formula & symmetry & functional & remark & net magnetic moment [μB per atom] \\
\hline
Ca$_{2}$CdPb & No. 225 & GGA-PBE & - & 0.0 \\
Al$_{4}$CoFe$_{4}$W & No. 129 & r2SCAN meta-GGA & - & 0.0 \\
ordered ZnTe$_{0.8}$S$_{0.2}$ & No. 119 & r2SCAN+rVV10 & - & 0.0 \\
O$_{4}$S$_{2}$Th$_{3}$ & No. 139 & r2SCAN+rVV10 & - & 0.0 \\
BiThGeTaO8 & I-4 & r2SCAN meta-GGA & - & 0.0 \\
rock-salt-derived Mg$_{2}$N$_{3}$Nb & No. 12 & GGA-PBE & - & 0.0 \\
KLiLu$_{2}$O$_{4}$ & No. 38 & r2SCANh & - & 0.0 \\
O$_{4}$SbSc$_{2}$Y & No. 123 & GGA-PBE & - & 0.0 \\
Mn2O3(OH) & Pmn2_1 & r2SCAN+rVV10 & - & 0.1 \\
Be$_{20}$Co$_{2}$Mo & No. 227 & r2SCAN meta-GGA & - & 0.0 \\
TlOF & Cmcm & r2SCAN+rVV10 & - & 0.0 \\
ordered Hf$_{0.5}$Zr$_{0.5}$O & No. 174 & r2SCAN meta-GGA & - & 0.0 \\
KIr2Si2 & I4/mmm & r2SCAN meta-GGA & - & 0.0 \\
RbFe(SeO4)2 & P-3 & r2SCAN+U & - & 0.0 \\
NaCeSe2 & R-3m & r2SCAN meta-GGA & - & 0.0 \\
Eu$_{3}$Ge$_{2}$ & No. 127 & GGA-PBE & - & 4.3 \\
cubic perovskite F$_{3}$KNi & - & r2SCAN+U & - & 0.0 \\
Fe$_{2}$Rh$_{3}$ & No. 139 & r2SCAN meta-GGA & - & 2.0 \\
Mo5P3S2 & P-6m2 & GGA-PBE & - & 0.0 \\
BrClO$_{2}$Tb$_{2}$ & No. 129 & rev-vdW-DF2 & 4f moments left out & 0.0 \\
KNaO$_{3}$Si & No. 157 & r2SCAN meta-GGA & - & 0.0 \\
ILaPt & No. 129 & GGA-PBE & - & 0.0 \\
AuKSe$_{2}$ & No. 127 & HSE06 hybrid DFT & - & 0.0 \\
AuInTe$_{2}$ & No. 72 & GGA-PBEsol & - & 0.0 \\